{"formula": "P63/mmc C(0001) on F-43m ZnS(110)", "xc": "r2SCAN+rVV10", "remark": "this method failed a lab check: work of separation", "interface separation energy [J m-2]": 0.251}